Ge3SiO8 [Cmmm]
functional: AFQMC on the volume (with the RPA's size correction and r2SCAN's curve)
volume by AFQMC: 8.92 Å³ per atom
bulk modulus by AFQMC: 257 GPa

Na2FeN2 [Ibam], double counting: following, bands: r2scan, kelvin: 600
functional: r2SCAN+DMFT at 600 K
magnetic ions' share of the states at the poorer edge of the gap by DMFT, taken as 0 if there is no gap or a wide band sets it: 0.00 %

BaVF4 [Cmc21]
functional: r2SCAN+U
net moment: 0.00 μB per atom

rock-salt thorium monocarbide [Fm$\bar{3}$m, #225]
functional: DFT (PBEsol)
bulk modulus: 139 GPa
experiment: bulk modulus = 125 GPa

orthorhombic SrIrO$_4$ [Pbcn, #60]
functional: r2SCAN meta-GGA
energy of formation: -1.65 eV per atom

cubic Cr$_2$MnGe [Fm$\bar{3}$m, #225]
functional: r2SCAN meta-GGA
net moment: 0.25 μB per atom

rhombohedral Li$_2$CaNiS$_3$ [R3m, #160]
functional: r2SCAN meta-GGA
bulk modulus: 64 GPa

Na2Cd12S15 [P1], (001) surface
functional: r2SCAN+rVV10
surface energy: 0.26 J/m²